Calculations on a neutral vacant lead site in ordered Sn0.5Ge1.5Pb [I-4m2] (supercell size: 30 atoms) with LDA (remark: doubtful) yield a N(E) within ~0.4 eV of E_F of 0.338 states/eV per atom.